DFT results

(101)-oriented L10 CuAu surface, 11.1-Å-thick slab by hybrid DFT (HSE06) (remark: doubtful) → E$_{vac}$ − E$_{F}$ 4.85 eV
In<sub>4</sub>AlGaAs<sub>4</sub>Sb<sub>2</sub> in C2/m, monoclinic by DFT (r2SCAN) → average volume per atom 23.2 A^3/atom